Simulation summary

Calculations on Ni_i in alpha-Al2O3 in R-3c (charge +2, spin 1, about S6 symmetry, nucleus: Al with 6 O at 1.81 to 2.08 Å, 2.83 Å from the atom with the most spin, mean of 6 alike) with HSE (remark: the isotropic part lacks core polarization) yield a smallest-magnitude principal component of A(²⁷Al) of 0.57 MHz, an aluminum-27 A-tensor principal value ranked second by magnitude of -1.69 MHz and a principal ²⁷Al hyperfine coupling of largest magnitude of -1.80 MHz.

With HSE, we obtain for the Hf_Al–Zn_Al complex in wurtzite AlN (charge -1, spin 1/2, about Cs symmetry, nucleus: Al with 4 N at 1.89 to 1.93 Å, 2.99 Å from the atom with the most spin, mean of 2 alike) (remark: the isotropic part lacks core polarization) a smallest-magnitude principal component of A(²⁷Al) of 2.53 MHz, an aluminum-27 A-tensor principal value ranked second by magnitude of 2.57 MHz and a principal ²⁷Al hyperfine coupling of largest magnitude of 25.9 MHz.